1. KAg$_3$SnSe$_4$ (space group P$\bar{4}$3m): PBEsol+SOC ΔH$_f$ -0.25 eV atom⁻¹
2. NbVC (space group I$\bar{4}$2d): PET-MAD-S 1.6 (machine-learned potential) ΔH$_f$ -0.51 eV atom⁻¹
3. Y4Au3Cd (space group P4/mmm): vdW-DF2 ΔH$_f$ -0.75 eV atom⁻¹
4. CaIrAl$_4$Si$_2$ (space group P4/mmm): PBEsol ΔH$_f$ -0.54 eV atom⁻¹
5. Sn$_3$Pt$_2$S$_8$Se$_2$ (space group P3m1): r2SCAN+D3(BJ) ΔH$_f$ -0.53 eV atom⁻¹
6. V$_6$RhSi (space group Pm$\bar{3}$): HSE06 ΔH$_f$ -0.46 eV atom⁻¹
7. Nb3AuN (space group Pm-3m): LDA ΔH$_f$ -0.76 eV atom⁻¹
8. Al$_3$P$_2$As (space group C222): PBEsol ΔH$_f$ -0.53 eV atom⁻¹
9. Zr6AlO (space group R-3): HSE06 ΔH$_f$ -0.80 eV atom⁻¹
10. Mg$_2$SiGeAs$_4$ (space group I$\bar{4}$): PBEsol ΔH$_f$ -0.26 eV atom⁻¹
11. W2PtIr (space group Amm2): r2SCAN ΔH$_f$ -0.13 eV atom⁻¹
12. ZrZnAg (space group I4mm): PET-OMAD-S (machine-learned potential) ΔH$_f$ -0.18 eV atom⁻¹
13. Co$_2$Ni$_2$GeSi (space group P4mm): PBEsol ΔH$_f$ -0.31 eV atom⁻¹
14. PbLaAgSeTe$_2$ (space group Cmcm): LAK (remark: doubtful: it includes the strain energy of another functional's geometry) ΔH$_f$ -0.96 eV atom⁻¹
15. Zr4W4Al3Ga (space group Amm2): PET-OMAD-S (machine-learned potential) ΔH$_f$ -0.22 eV atom⁻¹
16. Na2SrSnBr6 (space group R3): rev-vdW-DF2 (remark: doubtful: it includes the strain energy of another functional's geometry) ΔH$_f$ -1.73 eV atom⁻¹